DFT results

Formula; Space group; Theory; Result
Ac₂PH₂Cl; P-3m1; DFT (r2SCAN); "occupied H 1s band center relative to the valence band maximum -2.23 eV; Cl 3p orbital occupancy per atom 5.3; occupied Cl 3p band center relative to the valence band maximum -4.72 eV"
ZrK₂CsCl₈; P2/m; r2SCAN+rVV10; occupied Cl 3p band center relative to the valence band maximum -2.31 eV
PbNaSI; R3m; r2SCAN+rVV10; occupied I 5p band center relative to the valence band maximum -1.85 eV
K2NaLaBr6; P21/c; r2SCAN+rVV10; occupied Br 4p band center relative to the valence band maximum -0.78 eV
Ba2InCrTe5; Cmc21; r2SCAN+rVV10; "occupied Cr 3d band center relative to the valence band maximum -2.20 eV; Te 5s orbital occupancy per atom 1.8; occupied Te 5s band center relative to the valence band maximum -10.66 eV; Te 5p orbital occupancy per atom 4.8; occupied Te 5p band center relative to the valence band maximum -2.19 eV"
Sn₃TeSeS; P2₁/m; r2SCAN+rVV10; "occupied Te 5p band center relative to the valence band maximum -2.38 eV; Se 4p orbital occupancy per atom 4.5; occupied Se 4p band center relative to the valence band maximum -3.07 eV; S 3p orbital occupancy per atom 4.6; occupied S 3p band center relative to the valence band maximum -3.70 eV"
UK₃Sb₃Se₈; R-3m; r2SCAN+rVV10; "occupied Sb 5s band center relative to the valence band maximum -8.28 eV; Sb 5p orbital occupancy per atom 2.3; Se 4p orbital occupancy per atom 4.7; occupied Se 4p band center relative to the valence band maximum -2.50 eV"
TiInCs₂Cl₆; Immm; r2SCAN+U+rVV10; "occupied Ti 3d band center relative to the valence band maximum -2.49 eV; Cl 3p orbital occupancy per atom 5.6; occupied Cl 3p band center relative to the valence band maximum -3.16 eV"